| Compound | Symmetry | System | Method | Remark | Result |
|---|---|---|---|---|---|
| CsBaTeF | P4/nmm, #129 | - | DFT-LDA | - | heat of formation -2.40 eV atom⁻¹ |
| ordered MgSe₀.₅Te₀.₅(112̄0) slab | R3̄m, #166 | 8.0 Å film | DFT-LDA | - | surface energy σ 0.72 J m-2 |
| Sc₆Sb₅Te(010) slab | C2/m, #12 | 12.3 Å film | r2SCAN meta-GGA | - | density of states N(E) averaged over approximately E_F ± 0.2 eV 0.412 states/eV per atom |
| Pb2Sn2S3Te | P-1 | neutral S vacancy (next to 2 Pb and 4 Sn), 32-atom cell | r2SCAN meta-GGA | - | avg. 1NN radial relaxation around the defect (+ outward, − inward) -0.097 Å; largest atomic shift in the host crystal 0.645 Å |
| Hf₄SnC₂As | P6̄m2, #187 | neutral Sn self-interstitial, 32-atom cell | r2SCAN meta-GGA | doubtful: the average over energy may be far from the value at the Fermi level itself, and can even change the other way | density of states N(E) averaged over approximately E_F ± 0.4 eV 0.329 states/eV per atom |
| RhCo₅Al₆ | P4/mmm, #123 | In-on-Al substitution (site 1 of 3), 1 in 24 | DFT (PBEsol) | - | substitutional energy 1.96 eV |
| Sr₃CaSn₂O₈ | Amm2, #38 | - | SevenNet-l3i5 (machine-learned potential) | - | highest phonon frequency at q = 0 for the cell used in the calculation 749.7 cm^-1 |
| La2Mn3RhP4 | P-4m2 | neutral P vacancy (next to 4 Mn), 30-atom cell | HSE06 hybrid DFT | - | density of states N(E) averaged over approximately E_F ± 0.4 eV 0.356 states/eV per atom; spin polarization near the Fermi level -11.15 %; cell spin magnetic moment 36.4 μB; highest spin moment of any atom 3.964 μB |
| YZrN₂(112̄0) slab | R3̄m, #166 | 13.2 Å film | r2SCAN meta-GGA | - | density of states N(E) averaged over approximately E_F ± 0.2 eV 0.343 states/eV per atom |
| Mn₂SnF₆ | P3̄1m, #162 | - | r2SCAN meta-GGA | - | volume 15.0 Å³/atom |
| RuCoGaGe(110) slab | F4̄3m, #216 | 10.4 Å film | r2SCAN meta-GGA | - | mean nearest-neighbor separation 2.464 Å; geometric slab thickness excluding atomic radii 8.825 Å; shortest interatomic contact 2.384 Å |
| tetragonal spinel MnV₂O₄ | I4₁/amd, #141 | Ti-on-vanadium substitution, 1 in 8 | r2SCAN+rVV10 | not the ground state; doubtful: the cells may differ in a second way, such as a distortion that only some of them made, so their differences needn't come from the stated change | density of states N(E) averaged over approximately E_F ± 0.4 eV 0.310 states/eV per atom |
| Ba₃CuIn | C2/m, #12 | - | r2SCAN+SOC | doubtful: it includes the strain energy of another functional's geometry | heat of formation -0.20 eV atom⁻¹ |
| HfVSe₄ | P2₁/m, #11 | atomically thin sheet, 2 layers | r2SCAN+D3(BJ) | - | work function Φ 5.78 eV |
| Pt₃Al | I4/mcm, #140 | Ta-on-Pt substitution (site 1 of 2), 1 in 24 | HSE06 hybrid DFT | - | density of states N(E) averaged over approximately E_F ± 0.4 eV 0.343 states/eV per atom |
| Ga₇NAs₆ | I4̄m2, #119 | In-on-Ga substitution (site 2 of 4), 1 in 14 | PET-OMAD-S (machine-learned potential) | - | substitutional energy 0.49 eV |